HfNi6Ge4 (space group P-6m2) was studied in r2SCAN, where its magnetization M equals 0.0 μ_B/atom.

Sr3BiBr3 (space group I4132) was studied in r²SCAN+rVV10, where its rigidity modulus equals 11 GPa and its E equals 28 GPa.

Within r²SCAN+rVV10, CsAuSnS3 (space group C2/m) is found to have an E_form of -0.7 eV atom⁻¹.

Within r²SCAN+rVV10, the (13-3) surface of AgCdInSe3 (space group Cc) is found to have a specific surface energy of 0.5 J m-2.